Q: What does PBE+D3(BJ) give for an ultrathin sheet of HfSTe in P3m1 (1-layer slab)?
A: The energy of cleavage is 0.43 J/m².